Simulation summary

compound, system, theory, valence band maximum below the vacuum level [eV]
Bi₂Se₂Te, "2D sheet, two layers, parallel, Se over Te", r2SCAN+D3(BJ), 5.82